GAM run on TiCo4Cu3 in I4/mmm, at 9 GPa (remark: doubtful) finished: density of states within about 0.2 eV of the Fermi level = 1.152 states/eV per atom, spin polarisation near the Fermi level = -72.46 %, largest spin moment on one atom = 1.591 μB
LDA run on V5Nb in Cmmm, No. 65 finished: density of states within about 0.2 eV of the Fermi level = 1.675 states/eV per atom
PBEsol run on Hf2ZrCo in Cmc21, -2.4% uniaxial strain along [100] finished: density of states within about 0.2 eV of the Fermi level = 1.098 states/eV per atom, energy relative to the unstrained cell = 4.139 meV/atom, uniaxial stress, positive in tension = -3.099 GPa
HSE12 run on ZrNbGe2 in P-6m2, at 5 GPa finished: density of states within about 0.2 eV of the Fermi level = 0.345 states/eV per atom, mean Fermi velocity = 7.597 10⁵ m/s
rev-vdW-DF2 run on Re2TiS4Se2 in P3m1, No. 156, at 4 GPa finished: density of states within about 0.2 eV of the Fermi level = 0.745 states/eV per atom
LDA run on AlTi4GeC2 in P-6m2, No. 187 finished: density of states within about 0.2 eV of the Fermi level = 0.368 states/eV per atom
PBEsol run on NbZrHfN3 in P3m1, No. 156 finished: density of states within about 0.2 eV of the Fermi level = 0.342 states/eV per atom
PBEsol run on SnBeGe2As4 in I-42m, No. 121 finished: density of states within about 0.2 eV of the Fermi level = 0.445 states/eV per atom
rMS-RPBEl run on HfVSe2Te2 in P-3m1 (remark: doubtful) finished: density of states within about 0.2 eV of the Fermi level = 0.568 states/eV per atom
PBEsol+SOC run on PdPt6Fe in P4/mmm, No. 123 finished: density of states within about 0.2 eV of the Fermi level = 1.092 states/eV per atom, largest spin moment on one atom = 3.129 μB, largest orbital moment on one atom, in size = 0.092 μB
PBEsol run on GaIn4Au3Ba2 in P-4m2, No. 115, -1.5% biaxial strain in the (100) plane finished: density of states within about 0.2 eV of the Fermi level = 0.515 states/eV per atom, mean in-plane stress, positive in tension = -1.663 GPa
r2SCAN run on Cr2Zr3C2N3 in R3m, No. 160 finished: density of states within about 0.2 eV of the Fermi level = 0.327 states/eV per atom, spin polarisation near the Fermi level = 31.73 %, largest spin moment on one atom = 2.744 μB